DFT results

| Crystal | Symmetry | Case | measured | Method | Remark | Result |
|---|---|---|---|---|---|---|
| CsNaTlBi | R3m, No. 160 | - | - | MACE-MPA-0 (machine-learned potential) | - | atomic volume 43.0 Å³/atom |
| LuIn3 | Pm-3m, No. 221 | in the NpIn3 lattice | - | HSE | - | near-Fermi-level density of states (DOS, window half-width ≈ 0.4 eV) 0.386 states/eV per atom |
| Ba2TeSeS2 | Pm, No. 6 | - | - | r²SCAN+D3(BJ) | - | atomic volume 32.1 Å³/atom |
| Pt3AuCd4 | P4/mmm, No. 123 | - | - | BEEF-vdW | - | atomic volume 18.6 Å³/atom |
| InZnVF6 | P312 | spins ferromagnetic | - | GGA-PBEsol | - | theoretical E_gap 0.00 eV |
| Ca2LiGa3Al4 | P-4m2, No. 115 | - | - | r²SCAN+rVV10 | - | ΔH_f -0.36 eV atom⁻¹ |
| C16H11BrO | P21/c, No. 14 | at 3 GPa | - | HSE06+D3 | - | cell parameter a 8.701 Å; lattice parameter b 7.686 Å; cell parameter along the c axis 16.73 Å; volumetric mass density 1.901 g/cc; mean nearest-neighbor separation 1.173 Å; min. Br–1NN distance 1.913 Å |
| Ta5Nb3Mn4In4 | I4mm, No. 107 | at 5 GPa | - | r²SCAN | - | cell parameter a 5.855 Å; cell parameter along the c axis 15.40 Å; volumetric mass density 11.72 g/cc; mean nearest-neighbor separation 2.672 Å; min. Nb–1NN distance 2.598 Å; longest Nb–neighbour distance in the first coordination sphere 3.125 Å |
| CuSnBi2 | I-42d, No. 122 | - | - | PET-OMAD-S (machine-learned potential) | - | Hill shear modulus 3.46 GPa; Young's modulus (Voigt–Reuss–Hill average) 10.11 GPa; c11 45.90 GPa; c12 43.14 GPa; c13 44.76 GPa; c33 51.64 GPa |
| Cs4Au2SbP | Amm2 | - | - | GGA-PBEsol | - | transverse sound velocity v_t of the polycrystalline aggregate 0.946 km/s; Debye temperature derived from elastic moduli 95.02 K |
| PtNi3 | I4/mmm, No. 139 | FM ordering | - | LDA (VWN) | - | near-Fermi-level density of states (DOS, window half-width ≈ 0.4 eV) 1.576 states/eV per atom; electron spin polarization in an energy window around E_F -46.17 %; maximum spin magnetic moment on a single atom 0.667 Bohr magnetons |
| CrFeB2 | Cmcm, No. 63 | - | - | r²SCAN | - | volumetric mass density 6.396 g/cc; mean nearest-neighbor separation 1.955 Å; cell parameter a 2.943 Å; lattice parameter b 9.563 Å; cell parameter along the c axis 4.777 Å; Cr-site bond length averaged over the 14 nearest neighbours 2.370 Å |
| CB4Cl6O | R3m, No. 160 | +3% [11-20]/[0001] shear strain | - | HSE06+D3 | - | mean nearest-neighbor separation 1.613 Å; min. C–1NN distance 1.132 Å; longest C–neighbour distance in the first coordination sphere 1.132 Å |
| MnBO3 | R-3c, No. 167 | - | - | r²SCAN | - | near-Fermi-level density of states (DOS, window half-width ≈ 0.2 eV) 0.231 states/eV per atom; electron spin polarization in an energy window around E_F 100 %; maximum spin magnetic moment on a single atom 3.874 Bohr magnetons |
| PuCo2 | Fd-3m | - | - | GGA-PBEsol | doubtful | total magnetic moment per atom 1.09 μ_B/atom |
| CaHfPb2O6 | F-43m | - | - | GGA-PBEsol | - | strong-absorption edge at α = 10 × 10⁴ cm⁻¹ 3.559 eV; R(589 nm) 19.32 %; n(589 nm) 2.569; extinction coefficient at 589 nm 0.000; n(193 nm) 1.942; extinction coefficient at 193 nm 1.402 |
| Al2S3 | I41md | - | Al2S3 (α, P61): band gap = 4.1 eV (300 K) | WC | - | theoretical E_g^dir 3.100 eV |
| InSn3 | I-42d | - | - | GGA-PBEsol | doubtful: the k-mesh, or the interpolation on it, may be too coarse | near-Fermi-level density of states (DOS, window half-width ≈ 0.2 eV) 0.420 states/eV per atom |
| TiW3Co8 | P3m1 | - | - | GGA-PBEsol | - | ΔH_f -0.11 eV atom⁻¹ |
| ordered K0.2Na0.8Cl | Immm, No. 71 | - | - | r²SCANh | - | theoretical E_g^dir 6.397 eV |
| FeCo8 | I4/mmm | - | - | PET-OMat-S (machine-learned potential) | without LO-TO splitting | maximum zone-center phonon frequency (no LO-TO splitting) 248 cm⁻¹ |
| AlB3As4 | R3m | +1% uniaxial strain along [1-100] | - | HSE | - | atomic volume 15.8 Å³/atom |
| YNb2Al4 | I4/mmm, No. 139 | - | - | GGA-PBEsol | - | atomic volume 18.2 Å³/atom |
| NbTiN | P4/nmm | - | - | GGA-PBEsol | - | c33 267.6 GPa; c44 68.87 GPa; Poisson's ratio from the Hill-averaged bulk and shear moduli 0.303; longitudinal wave velocity of the polycrystalline aggregate 7.133 km/s; transverse sound velocity v_t of the polycrystalline aggregate 3.789 km/s; Debye temperature derived from elastic moduli 540.1 K |